Computed values

According to r²SCAN, AuPd₂ [Immm] has an absolute local spin moment on Pd including SOC of 0.11 μB and a total spin magnetization with SOC of 0.23 μB per formula unit. According to r2SCAN+rVV10, ordered SrSn₀.₅Ge₀.₅Te₂ [P2/m] has an elastic constant C46 of 17.1 GPa. At the r²SCAN level, SrO₂ [Pnma] shows a m*_DOS (electrons) of 1.7 m0, an effective DOS Nc (T = 300 K) of 5.6e+19 per cm³, an energy separation to the next conduction band of 0.00 eV, a hole mass of 1.6 m0, an effective hole mass for density of states calculations of 3.4 m0 and a 300 K effective density of valence-band states NV of 1.6e+20 per cm³. At the r²SCAN level, Ir₂YbSi₂ [I4/mmm] shows a resistivity–mean free path product along the worst axis of 18.9 ×10⁻¹⁶ Ω m² and a degree of spin polarization of the current of 40 %. According to r²SCAN, GaSc₃O [P6₃/mmc] has a 2p orbital population per O atom (occupied states) of 4.9 and a centroid of the occupied O 2p PDOS (EF = 0) of -6.83 eV. According to r2SCAN shifted to the HSE06 gap, MnRbIO₆ [P312] has an ordinary refractive index at 589 nm of 1.99 and a c-axis refractive index at 589 nm of 1.80. According to r²SCAN, PtIr₂Mg₃Y₂La [Amm2] has a 5d orbital population per Ir atom (occupied states) of 8.3, a centroid of the occupied Ir 5d PDOS (EF = 0) of -2.42 eV, a 5d orbital population per Pt atom (occupied states) of 9.3 and a centroid of the occupied Pt 5d PDOS (EF = 0) of -3.56 eV. At the r²SCAN level, RuVTa [P4/nmm] shows a color coordinate L* of 81, a CIELAB a* (+ red, − green) of -1, a b* value of 1 and a CIE 1976 a,b chroma of 1.